DFT results

Formula, Case, Theory, Remark, Result
a-SiO2 with a surface OH coverage of 4.1 per nm², "dicarbonyl(cyclopentadienyl)(ethyl)ruthenium adsorbed on a full inhibitor layer of acetic acid (bound by AcOH + OH* → C2H3O2* + H2O; 3.4 per nm²), less one molecule per cell,, 1.45 nm² cell, gas at 10 Pa", transition-state theory on r²SCAN+rVV10, not checked against measurements; one patch of a glass that a learned potential made; the slab has a lower form; with estimated vibrations, "lg θ_eq for molecular adsorption at 250 °C, with no reactions considered -7.7"
surface-hydroxylated (-111)-oriented monoclinic HfO2 carrying 2.3 terminally bound and 2.3 bridged OH per nm², "MoO2Cl2 adsorbed on a full inhibitor layer of butanethiol (bound by BuSH + OH* → C4H9S* + H2O; 3.8 per nm²), 1.31 nm² cell, gas at 10 Pa", transition-state theory on ωB97M-V//r²SCAN+rVV10, not checked against measurements; with estimated vibrations, "lg θ_eq for molecular adsorption at 400 °C, with no reactions considered -4.8"
bare Ru(0001), "tricarbonyl(trimethylenemethane)ruthenium adsorbed on a full inhibitor layer of 1,2-ethanedithiol (bound by ethanedithiol → C2H5S2* + ½ H2; 3.2 per nm²), 1.57 nm² cell, gas at 10 Pa", transition-state theory on optB88-vdW//r²SCAN+rVV10, not checked against measurements; with estimated vibrations, "lg θ_eq for molecular adsorption at 250 °C, with no reactions considered -9.5"
W(110) with a (2×1) array of threefold-coordinated O adatoms at a coverage of 0.5 ML, "tetrakis(dimethylamido)hafnium adsorbed on a full inhibitor layer of aniline (bound by aniline → C6H6N* + ½ H2; 3.5 per nm²), 1.70 nm² cell, gas at 10 Pa", transition-state theory on optB88-vdW//r²SCAN+rVV10, not checked against measurements; with estimated vibrations, "lg θ_eq for molecular adsorption at 250 °C, with no reactions considered -8.4"
bare TiN(100) surface, "Mo(CO)6 adsorbed on a full inhibitor layer of butylamine (bound by BuNH2 → C4H10N* + ½ H2; 5.6 per nm²), less one molecule per cell,, 1.78 nm² cell, gas at 10 Pa", transition-state theory on r²SCAN+rVV10, "not checked against measurements; the adsorbed precursor has a lower state, perhaps behind a barrier; with estimated vibrations", "lg θ_eq for molecular adsorption at 250 °C, with no reactions considered -10.1"